Simulation summary

compound; case; theory; remark; intrinsic-atomic-orbital (IAO) charge of O (ground state) [e]
SiO2/Si(110); "O atom (bonded to 2 Si at 1.63 to 1.64 Å with an angle of 121°; 2.8 Å from the defect's centre; 2.1 Å into the amorphous SiO2 from the interface) at an O vacancy (charge 0; 2.5 Å into the amorphous SiO2 from the interface) in a stack"; HSE06; one small model of the interface; -0.93
La-doped HfO2/SiO2 on Si(001); "O atom (bonded to 2 Hf at 2.00 to 2.07 Å and 1 La at 2.46 Å; 0.2 Å into the amorphous HfO2 from the SiO2/HfO2 interface nearest the channel's lower face) in a stack"; HSE06; one small model of the interface; -0.74
amorphous HfO2 on an amorphous InGaZnO4 substrate; "O atom (bonded to 1 H at 0.99 Å, 1 Zn at 1.99 Å and 1 Hf at 2.10 Å; bonded to the added H; 0.7 Å into the amorphous InGaZnO4 from the interface) at an O vacancy with added H (charge +3; 0.2 Å into the amorphous InGaZnO4 from the interface) in a stack"; HSE06; "one small model of the interface; includes a wider rearrangement of the stack; atoms move off their sites; the passivant doesn't stay bonded at the defect"; -0.93
SiO2 on polar GaN surfaces; "O atom (bonded to 2 Si at 1.60 to 1.61 Å with an angle of 152°; 5.2 Å into the amorphous SiO2 from the interface at the N face (000-1) of GaN) in a stack"; HSE06; one small model of the interface; -0.92
Hf0.5Zr0.5O2 (orthorhombic, (100) orientation) on SiO2 (amorphous); "O atom (bonded to 2 Zr at 2.02 to 2.23 Å and 1 Hf at 2.11 Å; 3.0 Å from the defect's centre; 1.8 Å into the orthorhombic Hf0.5Zr0.5O2 from the interface) at an O vacancy (charge 0; 0.3 Å into the orthorhombic Hf0.5Zr0.5O2 from the interface) in a stack"; HSE06; "one small model of the interface; the alloy is an ordered stand-in"; -0.79
HfO2-on-GaAs heterostructure with (110) substrate orientation; "O atom (bonded to 3 Hf at 2.08 to 2.15 Å; 4.7 Å into the amorphous HfO2 from the interface) in a stack"; HSE06; one small model of the interface; -0.79
nitrided SiO2 layer on the basal faces of 4H-SiC; "O atom (bonded to 2 Si at 1.62 to 1.64 Å with an angle of 134°; 6.0 Å into the amorphous SiO2 from the interface at the C face (000-1) of 4H-SiC) in a stack"; HSE06; one small model of the interface; -0.92
amorphous Al2O3 on an amorphous In3GaZn2O8 substrate; "O atom (bonded to 1 H at 0.98 Å, 1 Zn at 1.97 Å and 1 In at 2.14 Å; bonded to the added H; 1.7 Å into the amorphous In3GaZn2O8 from the interface) at an O vacancy with added 2 H (charge +2; 2.0 Å into the amorphous In3GaZn2O8 from the interface) in a stack"; HSE06; "one small model of the interface; includes a wider rearrangement of the stack; the passivant doesn't stay bonded at the defect"; -0.90
Hf0.5Zr0.5O2/SiO2/Si(001); "O atom (bonded to 2 Si at 1.61 to 1.68 Å with an angle of 138°; 1.6 Å from the defect's centre; 0.2 Å into the Si from the Si/SiO2 interface at the channel's upper face) at a Si dangling bond (backed by two Si and one O) (charge +1; 1.0 Å into the Si from the Si/SiO2 interface at the channel's upper face) in a stack"; HSE06; one small model of the interface; -0.86
HfO2 (orthorhombic, (100) orientation) on SiO2 (amorphous); "O atom (bonded to 1 Si at 1.61 Å and 1 Hf at 2.14 Å with an angle of 125°; 0.7 Å into the amorphous SiO2 from the interface) in a stack"; HSE06; one small model of the interface; -0.91
amorphous HfO2 on amorphous In2O3; "O atom (bonded to 1 H at 0.98 Å and 2 In at 2.05 to 2.15 Å; bonded to the added H; 2.9 Å into the amorphous In2O3 from the interface) at an O vacancy with added 2 H (charge +4; 0.3 Å into the amorphous In2O3 from the interface) in a stack"; HSE06; "one small model of the interface; includes a wider rearrangement of the stack; atoms move off their sites; the passivant doesn't stay bonded at the defect"; -0.76
amorphous HfO2 on an amorphous Al2O3 substrate; "O atom (bonded to 4 Hf at 2.09 to 2.62 Å; 1.1 Å into the amorphous HfO2 from the interface) in a stack"; HSE06; one small model of the interface; -0.78
amorphous HfO2 on amorphous InGa3Zn2O8; "O atom (bonded to 3 Ga at 1.86 to 2.02 Å and 1 Zn at 2.12 Å; 6.3 Å into the amorphous InGa3Zn2O8 from the interface) in a stack"; HSE06; one small model of the interface; -0.85
amorphous HfO2 on monolayer WS2; "O atom (bonded to 2 Hf at 1.97 to 1.98 Å with an angle of 133°; 2.2 Å into the amorphous HfO2 from the interface) in a stack"; HSE06 on HSE06+D3(BJ) geometries; one small model of the interface; -0.75
amorphous Al2O3 on bixbyite In2O3(001); "O atom (bonded to 1 Al at 1.73 Å and 2 In at 2.16 to 2.23 Å; 0.2 Å into the amorphous Al2O3 from the interface) in a stack"; HSE06; one small model of the interface; -0.88
amorphous La2O3 on an amorphous SiO2 substrate; "O atom (bonded to 1 Si at 1.61 Å and 2 La at 2.59 to 2.63 Å; 0.6 Å into the amorphous La2O3 from the interface) in a stack"; HSE06; one small model of the interface; -0.90
Al2O3-covered, indium-terminated InP(001); "O atom (bonded to 2 Al at 1.72 to 1.81 Å with an angle of 137°; 2.7 Å into the amorphous Al2O3 from the interface) in a stack"; HSE06; one small model of the interface; -0.94
amorphous HfO2 on an amorphous InGaZn4O7 substrate; "O atom (bonded to 3 Hf at 2.08 to 2.10 Å; 5.4 Å into the amorphous HfO2 from the interface) in a stack"; HSE06; one small model of the interface; -0.78
Al2O3-on-Al0.25Ga0.75N heterostructure with (0001) substrate orientation; "O atom (bonded to 3 Ga at 1.92 to 2.23 Å and 1 Al at 1.94 Å; 0.1 Å from the defect's centre; 1.4 Å into the Al0.25Ga0.75N from the interface at the Ga face (0001) of Al0.25Ga0.75N) at an N vacancy (charge +3; 1.5 Å into the Al0.25Ga0.75N from the interface at the Ga face (0001) of Al0.25Ga0.75N) in a stack"; HSE06; "one small model of the interface; the glass has partly ordered; includes a wider rearrangement of the stack; atoms move off their sites"; -0.73
amorphous SiO2 on β-Ga2O3(010); "O atom (bonded to 4 Ga at 1.87 to 2.16 Å; 5.4 Å into the β-Ga2O3 from the interface) in a stack"; HSE06; one small model of the interface; -0.74
Hf0.5Zr0.5O2 (orthorhombic, (100) orientation) on Al2O3 (amorphous); "O atom (bonded to 2 Hf at 2.08 to 2.22 Å and 2 Zr at 2.10 to 2.44 Å; 2.8 Å into the orthorhombic Hf0.5Zr0.5O2 from the interface) in a stack"; HSE06; "one small model of the interface; the alloy is an ordered stand-in"; -0.78
amorphous Al2O3 on an amorphous Si3N4 substrate; "O atom (bonded to 1 Si at 1.77 Å and 3 Al at 1.94 to 2.21 Å; 1.6 Å into the amorphous Al2O3 from the interface) in a stack"; HSE06; one small model of the interface; -0.84
Al2O3/In0.5Ga0.5As(001) stack (cation-terminated substrate); "O atom (bonded to 3 Al at 1.83 to 1.90 Å; 2.6 Å from the defect's centre; 4.1 Å into the amorphous Al2O3 from the interface) at an O vacancy (charge 0; 5.8 Å into the amorphous Al2O3 from the interface) in a stack"; HSE06; "one small model of the interface; the alloy is an ordered stand-in"; -0.88
SiO2 on polar Al0.25Ga0.75N surfaces; "O atom (bonded to 2 Si at 1.62 to 1.63 Å with an angle of 127°; 6.1 Å into the amorphous SiO2 from the interface at the N face (000-1) of Al0.25Ga0.75N) in a stack"; HSE06; one small model of the interface; -0.94
amorphous ZrO2 on an amorphous Al2O3 substrate; "O atom (bonded to 3 Al at 1.77 to 1.84 Å; 2.6 Å from the defect's centre; 3.8 Å into the amorphous Al2O3 from the interface) at an O vacancy (charge +2; 5.2 Å into the amorphous Al2O3 from the interface) in a stack"; HSE06; "one small model of the interface; includes a wider rearrangement of the stack"; -0.91
Si4O5N2/Si(001); "O atom (bonded to 2 Si at 1.62 to 1.67 Å with an angle of 129°; 1.9 Å from the defect's centre; 5.2 Å into the amorphous Si4O5N2 from the interface) at a Si dangling bond (backed by two N and one O) with added F (charge 0; 4.1 Å into the amorphous Si4O5N2 from the interface) in a stack"; HSE06; one small model of the interface; -0.90
HfO2/Si(001); "O atom (bonded to 3 Hf at 2.04 to 2.12 Å; 2.7 Å from the defect's centre; 5.1 Å into the amorphous HfO2 from the interface) at an O vacancy (charge +2; 4.2 Å into the amorphous HfO2 from the interface) in a stack"; HSE06; "one small model of the interface; includes a wider rearrangement of the stack; atoms move off their sites; the defect has rebonded away from its first site; not converged with the cell's size"; -0.75
SiO2 on Si0.75Ge0.25(110) strained to Si; "O atom (bonded to 2 Si at 1.61 to 1.71 Å with an angle of 130°; 2.7 Å from the defect's centre; 1.4 Å into the amorphous SiO2 from the interface) at interstitial H (charge -1; at the interface) in a stack"; HSE06; one small model of the interface; -0.93
amorphous La2O3 on an amorphous HfO2 substrate; "O atom (bonded to 4 La at 2.33 to 2.57 Å; 5.7 Å into the amorphous La2O3 from the interface) in a stack"; HSE06; one small model of the interface; -0.70